Computed values

When gaseous InCl(NH3) (name: amminechloroindium) is calculated with binary-encounter-Bethe (BEB) theory on Hartree-Fock orbitals with an ωB97M-V threshold (remark: not checked against measurements), the total EI cross section (70 eV) is 10.8 Å², the total EI cross section (100 eV) is 10.4 Å², the total EI cross section (200 eV) is 8.26 Å², the total EI cross section (500 eV) is 4.95 Å² and the total EI cross section (1000 eV) is 3.04 Å².
When P21/c Hf$_{0.5}$Zr$_{0.5}$O$_2$ co-doped with 6.25% Gd on the cation sublattice and 3.12% F on the anion sublattice (relaxed lattice parameters and positions (zero stress), one Hf$_{15}$Zr$_{15}$Gd$_2$O$_{62}$F$_2$ SQS, no configurational averaging) is calculated with r²SCAN+rVV10, the monoclinic angle β is 99.1 ° and the cell volume divided by the number of cation sites is 35.17 Å^3.
We ran rev-vdW-DF2 on Al(CH$_3$)$_2$ClF* dissociation to Al(CH$_3$)$_2$Cl* + F* on the (110) face of the γ phase of TiAl, Al-terminated (remark: this method puts whole depositions too far uphill) and found that its reaction energy relative to isolated adsorbed species, without coadsorbate interactions is 0.38 eV.
When splitting of chemisorbed W(CH$_3$NCH$_2$) into a tungsten adatom and adsorbed CH$_3$NCH$_2$ on W(110) is calculated with optB88-vdW//rev-vdW-DF2 (remark: this method puts whole depositions too far uphill), the reaction energy relative to isolated adsorbed species, without coadsorbate interactions is -0.32 eV.
We ran DD-RSH-CAM + a hydrogenic model with r²SCAN's band mass on a Ta interstitial in rock-salt lead sulfide (remark: a lower state may be missing; spin-orbit coupling matters here, and is left out; less sure for a partly filled d or f shell; an unsure finite-size correction; this method missed its lab check) and found that its charge-state transition level (4+/5+) referenced to the VBM is 0.56 eV and its charge-state transition level (4+/5+) under the CBM is 0.03 eV.
When the reaction N-H* + MoF6 → N-MoF5* + HF at a full inhibitor layer of acetic acid (bound by AcOH + NH2* → C2H3O2* + NH3; 4.3 per nm²), less one molecule per cell, on amorphous Si$_3$N$_4$ surface with 4.3 NH$_2$ nm⁻² and 4.3 NH nm⁻² (surface cell area 1.16 nm²) is calculated with r²SCAN+rVV10 (remark: not checked against measurements; its edge-sharing tetrahedra may be unusually reactive; one patch of a glass that a learned potential made; the slab has a lower form), the transition-state energy referenced to the reactants at infinite separation is 0.32 eV, the surface reaction barrier starting from the adsorbed state is 1.23 eV, the transition-state destabilization by the inhibitor (positive if raised), inhibited minus uninhibited surface at their respective best sites is 0.96 eV, the energy change of reaction from isolated reactants to adsorbed products is -0.96 eV and the reaction energy including product desorption, relative to the separated reactants is -0.39 eV.
When an F atom (bonded to Ga) of intact adsorbed GaF3 on silanol-terminated SiO$_2$ (α-cristobalite, (101) face) with 4.9 single ≡Si–OH sites per nm² (coverage 0.61 × 10¹⁴ cm⁻²) is calculated with HSE06 ΔSCF on r²SCAN+rVV10 geometries (remark: not checked against measurements), the F 1s binding energy shift relative to F bonded to Ga in gas-phase GaF$_3$ is -1.89 eV.
When the gas-phase reaction YCp3(PH3) → YCp3 + PH3 is calculated with a collision-limit estimate on PBE0-D3(BJ) (remark: not checked against measurements), the log₁₀ of the upper-bound high-pressure-limit rate coefficient in s⁻¹ at 200 °C is 11.7 and the log₁₀ of the upper-bound high-pressure-limit rate coefficient in s⁻¹ at 300 °C is 12.6.
We ran r²SCAN+rVV10 on an M-phase (P21/c) Hf$_{0.5}$Zr$_{0.5}$O$_2$ (111) film with 5 layers of metal ions and vacuum on both sides (alternating Hf and Zr planes, 4 O adsorbed as peroxide on each surface per 49 Å² cell) (remark: not checked against measurements) and found that its d_1,2 (cation layers numbered from the higher-E$_{vac}$ surface) is 2.850 Å, its d_2,3 (cation layers numbered from the higher-E$_{vac}$ surface) is 2.839 Å, its d_3,4 (cation layers numbered from the higher-E$_{vac}$ surface) is 2.839 Å and its d_4,5 (cation layers numbered from the higher-E$_{vac}$ surface) is 2.837 Å.
We ran RPBE ΔSCF on r²SCAN+rVV10 geometries on a Cl atom (bonded to Zr, and to Al of the surface; one of 2 alike) of intact adsorbed ZrCl4 on pristine Al(111) (coverage 0.91 × 10¹⁴ cm⁻²) (remark: not checked against measurements) and found that its ΔE$_B$(Cl 2p3/2) relative to Zr-bonded Cl in ZrCl$_4$ gas with the surface's pre-adsorption work function added is -3.04 eV.
When the gas-phase reaction RhCl(PF3)2 → Rh(PF3)2 + Cl is calculated with a collision-limit estimate on PBE0-D3(BJ) with Lindemann falloff (remark: not checked against measurements), the lg(k$_{upper}$ / s⁻¹) at 300 °C, 100 Pa of N$_2$ is -14.8.
When the reaction Ta(CH3)3Cl2(g) + 6 SiH3Cl(g) → TaSi2(s) + 3 SiH2Cl2(g) + SiCl2(g) + 9/2 H2(g) + 3 CH4(g) is calculated with ωB97M-V with measured sublimation enthalpies and rev-vdW-DF2's formation energy of the solid (remark: this method missed its lab check), the reaction enthalpy at 298 K is -3.21 eV.
When gaseous HfF4(py) (name: tetrafluoro(pyridine)hafnium) is calculated with r²SCAN-D4//ωB97X-D3(BJ) (remark: not checked against measurements), the VIE is 10.49 eV, the AIE (cation is a loosely bound fragment complex) is 9.69 eV, the VEA is 0.53 eV, the adiabatic electron affinity EA_ad is 1.14 eV and the vertical detachment energy of the anion is 1.74 eV.
When splitting of cyclo[CH(SiCl)CHCHCHCH]* into cyclopentadienyl* and SiCl* on CsCl-type RuSi(110) with mixed Ru/Si termination is calculated with harmonic transition-state theory on rev-vdW-DF2 (remark: this method missed its lab check on barriers), the log10(k$_f$/s⁻¹) at 200 °C is 5.1, the log10(k$_f$/s⁻¹) at 300 °C is 6.5, the log10(k$_f$/s⁻¹) at 400 °C is 7.5 and the log10(k$_{rev}$/s⁻¹) at 300 °C, per site at unit coverages is 10.0.
We ran DD-r²SCAN on an Ag substitutional on Ti in rutile titanium dioxide (μ$_{tot}$(q = -2) = 1 μB, μ$_{tot}$(q = -3) = 0 μB) (remark: depends on the cell's size; such values missed their lab check) and found that its emission linewidth at 0 K for electron capture by the -2 charge state is 0.49 eV.
We ran CCSD(T)//ωB97X-D3(BJ) on dissociative ionization of gas-phase GeH$_3$(SH) by electron impact to give GeH$_2$(SH)⁺ + H + 2e⁻ (remark: not checked against measurements) and found that its E$_{th}$ (thermochemical, 0 K) is 10.82 eV.
When F/Mo(100) (bcc) with one F adatom per cell (simulation cell covering 159 Å² of surface) is calculated with r2SCAN (remark: not checked against measurements; the bare face reconstructs in this cell), the k∥-conserving fraction of electron reflection is 0.78 and the probability of electron reflection into another band is 0.39.
We ran PBEsol on planar-constrained hexagonal h-GaN with 8.33% of the cations replaced by La (wz (0001) in-plane lattice, ε$_∥$ = +1%, 1 SQS, Ga$_{44}$La$_4$N$_{48}$) (remark: not checked against measurements) and found that its a is 3.285 Å and its c is 5.144 Å.
When the removal of one surface atom as SnCl4(g) on HCl/SnO$_2$(110) (rutile, 4.7 molecules nm⁻² adsorbed on the clean surface) (1.29 nm² supercell) is calculated with r²SCAN+rVV10 (remark: not checked against measurements; an upper bound; sensitive to the slab's thickness), the energy required for removal at the least strongly held site found, any ligands being taken from the surface is 6.57 eV.
We ran transition-state theory on r²SCAN+rVV10 on the reaction OH* + BuPO3H2 → O2P(OH)Bu* + H2O (BuPO3H2 = butylphosphonic acid) on amorphous MoO$_3$ with 4.1 OH/nm² (model of the native oxide on Mo) (1.46 nm² slab cell, gas phase at 10 Pa) (remark: this method missed its lab check on sticking probabilities; a higher saddle may lie on the way; no saddle was found; one patch of a glass that a learned potential made; the path is probably at a poor site) and found that its log10 of the fraction of impinging molecules that react at 250 °C is -1.8.
We ran r²SCAN+rVV10//rev-vdW-DF2 on C$_2$H$_6$* → C$_2$H$_5$* + H* on N/Ti-terminated TiN(100) (remark: the same calculation in rev-vdW-DF2 missed its lab check) and found that its barrier height from the adsorbed reactant to the transition state is 1.42 eV and its saddle-point energy with respect to the gaseous reactant is 1.10 eV.
We ran harmonic transition-state theory on r²SCAN+rVV10//rev-vdW-DF2 on cyclo[C(C(CH$_2$)$_2$)CHCHC(CH$_3$)CHCH]_ad + O_ad → cyclo[C(C(CH$_2$)$_2$)CCHC(CH$_3$)CHCH]_ad + OH_ad on the (10$\bar{1}$5) surface of Ru (remark: the same calculation in rev-vdW-DF2 missed its lab check on barriers) and found that its log10 of the site-normalized forward rate constant in s⁻¹ at unit coverages, 200 °C is -6.4, its log10 of the site-normalized forward rate constant in s⁻¹ at unit coverages, 300 °C is -3.1, its log10 of the site-normalized forward rate constant in s⁻¹ at unit coverages, 400 °C is -0.8 and its log10(k$_{rev}$/s⁻¹) at 300 °C, per site at unit coverages is -1.8.
When Pt(CH$_3$)$_2$(ads) → Pt(CH$_3$)(ads) + CH$_3$(ads) on PtSi(011) with Si termination, axes b < a < c is calculated with optB88-vdW//rev-vdW-DF2 (remark: the same calculation in rev-vdW-DF2 missed its lab check; a pose with a barely broken bond is lower; the barrier may be too low, as DFT didn't follow the whole path; an earlier saddle may be higher; the top lies below the separated reactants or products), the barrier height from the adsorbed reactant to the transition state is -0.03 eV.
When CH$_3$NC* dissociation to CH$_2$NC* + H* at the (111) surface of rhodium is calculated with harmonic transition-state theory on rev-vdW-DF2 (remark: this method missed its lab check on barriers), the log10(k$_f$/s⁻¹) at 200 °C is 3.3, the log10(k$_f$/s⁻¹) at 300 °C is 4.6, the log10(k$_f$/s⁻¹) at 400 °C is 5.6 and the log10(k$_{rev}$/s⁻¹) at 300 °C, per site at unit coverages is 6.0.
When amorphous Si$_4$O$_5$N$_2$ with one added Y atom (E$_F$ at midgap) is calculated with DD-PBE0 on r²SCAN geometries (remark: not checked against measurements; a learned potential made the glass), the equilibrium charge state is 1 e.
When a regular O atom near the interface of amorphous Al2O3 on bixbyite In2O3(001) (1.9 Å into the amorphous Al2O3 from interface 1, total charge +1, reaction: O-H → H on another O, sought towards the channel's middle) is calculated with r2SCAN (remark: one path at one site in one model; the reactants have a lower arrangement; the products have a lower arrangement; not checked against measurements), the ΔE$_{rxn}$ is -0.26 eV.
We ran a mean-field microkinetic model on r²SCAN+rVV10//rev-vdW-DF2 (worse than guessing on published processes) on thermal ALD, film: NiSi$_2$, starting surface: NiSi$_2$(111), Si-terminated, pulse sequence: NiCl$_2$, Si$_2$Cl$_6$, H$_2$ (doses: 10 Pa for 2 s then 100 Pa for 10 s then 100 Pa for 10 s, with 5 s purges) (remark: this model missed its lab check; growth from the precursor alone may be false; some by-products' volatility is assumed; saturation is unsure, as dense layers rebuild the surface; self-limited growth, off the film's composition; not yet steady) and found that its net Ni GPC at 300 °C is 0.61 atoms/nm² and its net Si GPC at 300 °C is 0.00 atoms/nm².
When an O atom (bonded to H and C, and to Hf of the surface; donating an H bond to O) of intact adsorbed acetylacetone (enol) on bare monoclinic HfO2(001) (coverage 0.95 per nm²) is calculated with r²SCAN on r²SCAN+rVV10 geometries (remark: the surface is metastable, as it has a lower form; at best metastable, as a reacted form is lower; a bond of the surface opens), the Bader charge on O in the ground state is -1.19 e, the Bader charge of O with the core hole (hole charge included) is -0.77 e and the Bader electron gain ΔN of the adsorbate in response to core ionization (overestimates the transferred charge) is 0.24.
When an O atom (bonded to 1 In and 2 Zn; to 2 In and 1 Zn without the defect; 2.15 Å from the defect) at an O vacancy (charge +2; the missing O was bonded to 2 In and 1 Zn; nearest metals Zn at 2.0 Å, In at 2.5 Å, In at 2.6 Å, Zn at 2.8 Å and Zn at 3.0 Å) in InGaZnO$_4$ (amorphous, quench rate = 270 K/ps) is calculated with LAK on r²SCAN geometries (remark: such values missed their lab check; a learned potential made the glass; includes a lasting rearrangement of the glass), the nuclear quadrupole coupling constant C_Q of ¹⁷O is 5.79 MHz.
We ran B3LYP-D4/C-PCM with no outer waters on the monocation [VCl(OH)(H$_2$O)$_4$]⁺ in water solution (oct., spin mult. 3) and found that its O–H bond length for the most positively charged H is 0.972 Å, its ZPE correction is 297.3 kJ/mol and its coordination number of the V center is 6.
When a C substitutional on O in monoclinic gallium oxide (3-coordinate O site, mean O–Ga bond length 1.87 Å, spin-only moments 1 μB (charge +5) and 0 μB (charge +4)) is calculated with HISS (remark: it has rearranged away from the named sites; the same atoms are lower as another defect; an unsure charge correction; the host also self-traps holes; such values missed their lab check), the vertical optical ionization energy, hole to the valence band, initial charge state +5 is 3.72 eV.
We ran r2SCAN on an O atom (bonded to 2 In and 1 Ga; 3.47 Å from the defect) at an O vacancy (charge 0; the missing O was bonded to 2 In and 1 Ga; nearest metals In at 1.5 Å, In at 1.8 Å, Ga at 1.9 Å, Ga at 3.5 Å and In at 3.6 Å) in amorphous oxide of In and Ga in the atomic ratio 2:1 (remark: not checked against measurements; a learned potential made the glass; with the core hole its sign may differ) and found that its O 1s BE shift (initial state only) vs. mean O BE of the defect-free film is 0.06 eV and its initial-state O 1s core-level binding energy shift relative to the same atom in the defect-free structure is -0.01 eV.